| Crystal | Symmetry | Case | Functional | Result |
|---|---|---|---|---|
| MgSc$_{2}$MnO$_{6}$ | R$\bar{3}$ | - | PBEsol+DMFT | maximum long-time d-shell magnetic moment in the paramagnetic phase 2.944 Bohr magnetons; largest instantaneous d-electron local moment 3.145 Bohr magnetons |
| Ti$_{6}$InSb$_{2}$ | P$\bar{6}$2m | bismuth at the antimony position, 25% Bi-doped | DFT (r2SCAN) | lattice parameter along the a axis 7.288 Å; c-axis lattice parameter 3.759 Å; average distance from the dopant site to its 9 nearest neighbors 2.889 Å; change in average atomic volume 1.077 % |